{"compound": "vacuum-separated Hf0.5Zr0.5O2 (211) slab containing 5 cation planes and constructed from the antipolar orthorhombic structure (space group Pbca)", "system": "Miller indices referred to a 10.0 × 5.2 × 5.1 Å cell, alternating Hf and Zr planes, 8 H2O adsorbed per 90 Å² cell on each surface", "method": "r2SCAN on r2SCAN+rVV10 geometries", "remark": "not checked against measurements", "ΔE vs. bulk m-phase (P21/c) and free H2O at 0 K [meV per cation]": -42.6}